| Crystal | System | Method | Remark | Log10 of the net rate per site in s⁻¹, ignoring competing reactions (150 °C) | Log10 of the net rate per site in s⁻¹, ignoring competing reactions (250 °C) | Log10 of the net rate per site in s⁻¹, ignoring competing reactions (350 °C) | Log10 of the net rate per site in s⁻¹, ignoring competing reactions (450 °C) |
|---|---|---|---|---|---|---|---|
| W(110) with a (2×1) overlayer of 0.5 ML O in threefold hollow sites | reaction MoCl5 → MoCl4* + Cl*, in-plane cell area 1.13 nm², pressure of the gas 10 Pa | transition-state theory on r2SCAN+rVV10 | this method missed its lab check on sticking probabilities; an upper limit; no saddle was found | 4.2 | 4.1 | 4.1 | 4.1 |